First-principles data

Task: estimate the HSE06 on r2SCAN geometries result for an O atom (bonded to 2 In, 1 Ga and 1 Zn; 2.74 Å from the defect) at an O vacancy holding two H (charge 0; as two H on metals; the missing O was bonded to 3 In and 1 Zn; nearest metals In at 2.1 Å, In at 2.1 Å, Zn at 2.3 Å, In at 2.5 Å and Zn at 2.9 Å) in amorphous multicomponent oxide with In, Ga and Zn cations in a mole ratio of 3:1:1 (remark: such values missed their lab check; a learned potential made the glass).
Answer: ¹⁷O NMR quadrupolar coupling parameter C_Q -2.33 MHz

Task: estimate the DFT-r2SCAN result for an O atom (bonded to 1 Ga and 3 Zn; 2.46 Å from the defect) at an O vacancy holding two H (charge +2; as one H on metal and a hydroxyl; the missing O was bonded to 2 Ga and 1 Zn; nearest metals Ga at 1.9 Å, Ga at 1.9 Å, Ga at 2.9 Å, Zn at 3.0 Å and Zn at 3.3 Å) in amorphous oxide of Ga and Zn in the atomic ratio 1:2 (remark: such values missed their lab check; a learned potential made the glass).
Answer: ¹⁷O NMR quadrupolar coupling parameter C_Q 3.00 MHz and η<sub>Q</sub> 0.88

Task: estimate the DD-PBE0 on HSE06 geometries result for a C-on-Si antisite adjacent to a N dopant on a C site (C<sub>Si</sub>–N<sub>C</sub>) in 3C-SiC [F-43m] (3C polytype, charge 0, spin 1/2, about C3v symmetry, nucleus: C with 3 C at 1.56 Å, part of the defect and with the most spin).
Answer: carbon-13 contact hyperfine coupling 63.8 MHz, ¹³C anisotropic hyperfine parameter b (A∥ = a + 2b) 40.6 MHz and local spin population from Voronoi analysis 0.381 electrons

Task: estimate the HSE06 on r2SCAN geometries result for an O atom (bonded to 2 Ga and 1 Zn; 3.15 Å from the defect) at interstitial H (charge -1; as a hydroxyl; nearest metals Zn at 2.3 Å, Zn at 2.7 Å, Zn at 2.7 Å, Ga at 2.8 Å and In at 2.8 Å) in amorphous multicomponent oxide with In, Ga and Zn cations in a mole ratio of 1:1:4 (remark: such values missed their lab check; a learned potential made the glass; metals trap two of the electrons, and in HSE06 such forms are almost never as stable as charge +1; includes a lasting rearrangement of the glass).
Answer: ¹⁷O NMR quadrupolar coupling parameter C_Q 4.61 MHz

Task: estimate the B3LYP-D4/C-PCM with no outer waters result for [Bi(C<sub>6</sub>H<sub>4</sub>O<sub>2</sub>)<sub>2</sub>]⁻ dissolved in water (distorted seesaw, singlet, ligand bound by 4 phenolic O; ligand, in any protonation state: catecholate).
Answer: shortest bond length from Bi to the ligand's phenolic O 2.199 Å and longest bond length from Bi to the ligand's phenolic O 2.281 Å

Q: What does DFT-r2SCAN give for a single H trapped at an O vacancy in amorphous In–Mg–O with an In:Mg cation ratio of 5:1 (charge -1, with H bonded to In at 1.85 Å, Mg at 2.15 Å, In at 2.19 Å, and 2.37 Å from the nearest O) (remark: a learned potential made the glass; this method's wavenumbers just missed their lab check)?
A: The highest-frequency H vibrational mode (harmonic) is 1434 cm⁻¹ and the net charge on H by Bader partitioning is -0.54 e.

Task: estimate the ωB97M-V/SMD//B3LYP-D4 result for aqueous-phase scission of the tin–oxygen bond in Sn(OH)<sub>3</sub>-OSn(OH)<sub>3</sub> (a molecular model for SnO<sub>2</sub>) by HF (6 additional explicit H₂O, etchant at 1 mol L⁻¹, path starting with binding of the new group at the metal center) (remark: this method missed its lab check; the change with temperature is unreliable; the vibrations don't confirm a saddle; the metal has fewer neighbors than in many solids, so may react far more easily than its film; the metal may hold too few waters; ωB97M-V's barriers on metals are below measured ones; forms with a further bridge, which can be much lower, were left out).
Answer: effective activation Gibbs energy at 80 °C (maximum rise above the lowest preceding minimum, reactants included) 57.1 kJ/mol and lg(k/s⁻¹) per bond from Eyring theory at 80 °C and c(etchant) = 1 mol/L 4.4

Task: estimate the DFT-r2SCAN result for interstitial Cr (Cr<sub>i</sub>) in cubic InP [F-43m] (at the lowest point of the migration energy curve) (remark: this method missed its lab check).
Answer: principal value of the isotropic elastic dipole tensor, P, for q = +1 and E<sub>F</sub> = E<sub>VBM</sub> (positive = expansive) 4.8 eV

Q: What does r2SCAN on r2SCAN+rVV10 geometries give for a C atom (in C2H5S; bonded to 2 H, C and S) of reacted EtSH (split into C2H5S (on Si) and H (on Si)) on bare Si(111), with adatoms and rest atoms (2×2) (coverage 0.65 per nm²) (remark: the real surface's full reconstruction is left out; other products may be lower)?
A: The Bader charge on C in the ground state is -0.09 e, the C Bader charge (core-hole state, incl. hole charge) is -1.04 e and the ΔN<sub>Bader</sub> of the adsorbate (core-hole state minus ground state, overestimates charge transfer) is 0.26.

Q: What does r2SCAN+rVV10 give for the etch step (*O)SiF3 + HCl(g) + NH3(g) → *OH + NH3(g) + SiClF3(g) (HCl breaking the last Si-O back bond, with NH3 as the proton's relay; once the site has reacted with 1 HF) on α-quartz SiO2(0001) with 9.7 geminal silanols per nm² (1.44 nm² cell) (remark: this method missed its lab check on barriers; a barrierless path may exist; a higher saddle may lie on the way; the saddle covers only a later part of the step)?
A: The energy of the transition state with respect to the infinitely separated reactants is 0.09 eV.

Task: estimate the binary-encounter-Bethe (BEB) theory on Hartree-Fock orbitals with an ωB97M-V threshold result for gaseous BMe2(OiPr) (name: isopropoxydimethylborane) (remark: this method missed its lab check).
Answer: maximum total electron ionization cross section σ<sub>max</sub> 16.7 Å²

Task: estimate the LAK on r2SCAN geometries result for a Zn atom (bonded to 4 O; 3.38 Å from the defect) at interstitial H (charge +1; as a hydroxyl; nearest metals Zn at 2.3 Å, Zn at 2.4 Å, Zn at 2.5 Å, Zn at 2.5 Å and Zn at 2.8 Å) in amorphous oxide of In and Zn in the atomic ratio 1:5 (remark: such values missed their lab check; a learned potential made the glass).
Answer: nuclear quadrupole coupling constant C_Q of ⁶⁷Zn 14.3 MHz

Q: What does DFT-r2SCAN give for an O atom (bonded to 4 Zn; 3.68 Å from the defect) at an O vacancy holding two H (charge +2; as one H on metal and a hydroxyl; the missing O was bonded to 4 In; nearest metals In at 2.2 Å, In at 2.2 Å, In at 2.5 Å, Zn at 3.0 Å and In at 3.1 Å) in amorphous In-Ga-Zn oxide (In:Ga:Zn = 2:1:3) (remark: not checked against measurements; a learned potential made the glass; includes a lasting rearrangement of the glass; without the cell's charged background, about 0.2 eV higher per unit of positive charge; with the core hole its sign may differ)?
A: The O 1s XPS binding energy shift (initial-state approximation) referenced to the mean of all O sites in the defect-free film is 0.14 eV and the initial-state chemical shift of the O 1s XPS binding energy from the same atom's defect-free value is 0.12 eV.

Task: estimate the LAK on r2SCAN geometries result for an O atom (bonded to 4 Zn; 2.88 Å from the defect) at an O vacancy holding one H (charge -1; as H on metal; the missing O was bonded to 2 Ga and 2 Zn; nearest metals Ga at 1.1 Å, Ga at 1.7 Å, Zn at 2.3 Å, Zn at 2.4 Å and Zn at 3.5 Å) in amorphous Ga-Zn oxide (Ga:Zn = 1:1) (remark: such values missed their lab check; a learned potential made the glass; metals trap two of the electrons; the sign means little, as η is near 1).
Answer: ¹⁷O NMR quadrupolar coupling parameter C_Q 2.71 MHz

Q: What does HISS give for oxygen vacancy (V_O) in amorphous indium tin oxide with In:Sn = 5:1 (site-averaged, E<sub>F</sub> at the CBM, relative to ½O<sub>2</sub>) (remark: a learned potential made the glass; not checked against measurements)?
A: The formation energy in charge state +2 is 2.65 eV.

Q: What does HISS give for a Si dangling bond (backed by three Si) with Al in place of the Si near the interface of SiO2 on Si0.75Ge0.25(001) strained to Si (0.8 Å from interface 2 on the Si<sub>0.75</sub>Ge<sub>0.25</sub> side) (remark: one site in one model; a hybrid's energy for a metal is a doubtful reference; not checked against measurements)?
A: The passivation reaction energy (negative if exothermic) exchanging atoms with fcc Al and Si (Fermi level at mid-gap of Si0.75Ge0.25) is -0.36 eV.

Q: What does DFT-HSE06 give for a Bi dopant on a Ti site (Bi<sub>Ti</sub>) in anatase TiO<sub>2</sub> (charge 0, spin 1/2, about D2d symmetry, nucleus: O with 3 Ti at 1.93 to 1.95 Å, 4.83 Å from the atom with the most spin, mean of 4 alike) (remark: this charge is never the stable one)?
A: The ¹⁷O A<sub>iso</sub> is -1.14 MHz, the anisotropic ¹⁷O hyperfine coupling constant b (A∥ = a + 2b) is -1.15 MHz, the nuclear quadrupole coupling constant of ¹⁷O is -1.53 MHz, the quadrupolar asymmetry parameter η<sub>Q</sub> is 0.28, the local spin population from Voronoi analysis is 0.006 electrons and the p-orbital spin population in the atom's PAW sphere is 0.005 electrons.

Q: What does transition-state theory on r2SCAN+rVV10 give for one Au adatom at the triangular-microfaceted B step of the Ag(111) surface (remark: this method missed its lab check on barriers; only a scale, as the barrier is under 3 kT)?
A: The terrace hopping rate per path at 25 °C is 7.4e+10 s⁻¹, the terrace hopping rate per path at 100 °C is 1.3e+11 s⁻¹, the terrace hopping rate per path at 250 °C is 2.4e+11 s⁻¹ and the terrace hopping rate per path at 400 °C is 3.4e+11 s⁻¹.

Task: estimate the rev-vdW-DF2 result for the dissociation of adsorbed TiI4 into adsorbed TiI3 and I on the H-covered, Al-terminated Al3Ti(110) surface (17.1 H nm⁻²) (1.4 nm² cell) (remark: this method missed its lab check on clean surfaces' barriers; the surface itself rearranges; the layer rearranges into a higher form than its reference, and a lower one may exist; an adsorbed state may be short-lived; it may split as it lands; the search may have missed a lower arrangement of the layer).
Answer: activation barrier relative to the adsorbed reactant 0.16 eV

Task: estimate the r2SCAN+rVV10 result for the reaction H(surface) + HF(g) → F(surface) + H2(g) on diamond(111), with one H on each top C atom, after replacing 1.1 H per nm² by F (0.88 nm² cell) (remark: this method missed its lab check on metals).
Answer: coverage-averaged reaction energy, 0 → this coverage 0.61 eV

Task: estimate the transition-state theory with Eckart tunneling on ωB97M-V//ωB97X-D3(BJ) result for the gas-phase ligand exchange Ir(acac)(cod) + BCl3 → Ir(cod)Cl + BCl2OC(CH3)(CHC(CH3)(O)) (acac: acetylacetonate, cod: 1,5-cyclooctadiene) (remark: not checked against measurements; overstated, as the saddle lies below the reactants).
Answer: log10 k at 100 °C (high-pressure limit, k in cm³ molecule⁻¹ s⁻¹) -14.7, log10 k at 200 °C (high-pressure limit, k in cm³ molecule⁻¹ s⁻¹) -14.9, log10 k at 300 °C (high-pressure limit, k in cm³ molecule⁻¹ s⁻¹) -14.9 and log10 k at 400 °C (high-pressure limit, k in cm³ molecule⁻¹ s⁻¹) -15.0

Task: estimate the DD-PBE0 on HSE06 geometries result for an O monovacancy (V<sub>O</sub>) in InGaZnO<sub>4</sub> (indium gallium zinc oxide) [P2/m] (Ga and Zn ordered in rows, charge +1, spin 1/2, on the O site with 3 In and 1 Zn at a mean 2.12 Å, about Cs symmetry, nucleus: O with 2 Ga at 1.90 Å and 1 Zn at 1.94 Å, 3.21 Å from the atom with the most spin) (remark: this charge is never the stable one).
Answer: ¹⁷O A<sub>iso</sub> -24.8 MHz, anisotropic ¹⁷O hyperfine coupling constant b (A∥ = a + 2b) -3.21 MHz, nuclear quadrupole coupling constant of ¹⁷O 5.61 MHz and local spin population from Voronoi analysis 0.025 electrons

Q: What does RPBE-D3//r2SCAN+rVV10 give for iPrOH adsorbed on fluorinated bixbyite In2O3(111), with 3.4 bridging F per nm² (non-dissociative adsorption, θ = 0.56 nm⁻²) (remark: not checked against measurements)?
A: The adsorption energy E<sub>ads</sub> (negative = exothermic) is -1.13 eV.

Task: estimate the binary-encounter-Bethe (BEB) theory on G0W0 levels//ωB97X-D3(BJ) result for gaseous Mo(CO)4(OH2) (name: aquatetracarbonylmolybdenum) (remark: not checked against measurements).
Answer: total EI cross section (50 eV) 19.9 Å², total EI cross section (70 eV) 21.6 Å², total EI cross section (100 eV) 21.5 Å², total EI cross section (200 eV) 17.9 Å², total EI cross section (500 eV) 10.9 Å² and total EI cross section (1000 eV) 6.75 Å²

Task: estimate the RPBE result for NbAl3 [I4/mmm] (D022 structure, in compression along [001], other stresses relaxed) (remark: not checked against measurements).
Answer: compressive σ<sub>ideal</sub> (Cauchy stress, first peak) 32.6 GPa and engineering compressive strain at the ideal compressive strength 14 %

Task: estimate the HSE06 at r2SCAN's lattice result for a C dopant on a N site adjacent to a N monovacancy (C<sub>N</sub>–V<sub>N</sub>) in wurtzite AlN [P6<sub>3</sub>mc] (Cs geometry, charge q = +1).
Answer: average distance between the defect C atom and 3 neighboring Al atoms 1.885 Å

Q: What does RPBE//rev-vdW-DF2 give for the reaction Rh(CH2CHCH2)3* → Rh(CH2CHCH2)2(CH2CHCH)* + H* on Rh(100) (remark: it probably has a faster way to split)?
A: The energy of the activated complex relative to the reactant in the gas phase is -1.22 eV.

Task: estimate the r2SCAN+rVV10 result for the removal of one surface atom as Ru(g) on initially bare Ru(10-10), after adsorbing 8.7 F per nm² (0.92 nm² cell) (remark: not checked against measurements; an upper bound; its electronic state is in doubt; r2SCAN+rVV10's magnetism here may be an artefact).
Answer: E<sub>removal</sub> (easiest site found, any ligands from the surface) 7.26 eV

Q: What does collision-limit rate theory on PBE0-D3(BJ)//ωB97X-D3(BJ) give for the vapor-phase ligand metathesis of ZrHF<sub>3</sub> with AlH<sub>3</sub> giving ZrH<sub>2</sub>F<sub>2</sub> and AlH<sub>2</sub>F (remark: not checked against measurements; no saddle was found, and the real rate may be far lower; the pair may be trapped as a complex)?
A: The log10 k<sub>∞</sub> at 100 °C (upper limit, k<sub>∞</sub> in cm³ molecule⁻¹ s⁻¹) is -15.3, the log10 k<sub>∞</sub> at 200 °C (upper limit, k<sub>∞</sub> in cm³ molecule⁻¹ s⁻¹) is -13.8, the log10 k<sub>∞</sub> at 300 °C (upper limit, k<sub>∞</sub> in cm³ molecule⁻¹ s⁻¹) is -12.9 and the log10 k<sub>∞</sub> at 400 °C (upper limit, k<sub>∞</sub> in cm³ molecule⁻¹ s⁻¹) is -12.2.

Q: What does DFT-PBEsol give for Zr substituted on the Co sublattice at the Si-terminated CoSi<sub>2</sub>(111) ‖ Ta-terminated WC-type TaN(0001) coincidence interface (interfacial solute density of one atom per 0.86 nm², 7:12 surface cells in coincidence at 10.9°, TaN side strained by -2.2% and -2.2%) (remark: not checked against measurements; an idealized interface, with no sites tried inside the TaN)?
A: The segregation energy from its most stable form, off the lattice sites beside an empty Co site, in bulk CoSi2 (negative if bound) (most stable site) is -2.16 eV.

Q: What does r2SCAN on HSE06 geometries give for a Ca dopant on a Ga site adjacent to interstitial Li (Ca<sub>Ga</sub>–Li<sub>i</sub>) in β-Ga<sub>2</sub>O<sub>3</sub> (charge +1, spin 1/2, on the Ga site with 6 O at a mean 2.00 Å, about C1 symmetry, nucleus: Ga with 6 O at 1.94 to 2.07 Å, 2.07 Å from the atom with the most spin)?
A: The ⁶⁹Ga nuclear quadrupole coupling eQV_zz/h is 14.2 MHz and the local spin population from Voronoi analysis is -0.006 electrons.

Q: What does BEEF-vdW on rescaled rev-vdW-DF2 geometries give for outward hydrogen transport at the (100)-oriented molybdenum surface (H coverage 1.3 nm⁻², lowest-energy subsurface site (depth ≤ 2.15 Å) → lowest-energy adsorption site) (remark: the same calculation in rev-vdW-DF2 missed its lab check)?
A: The overall energy barrier without zero-point correction is 0.12 eV.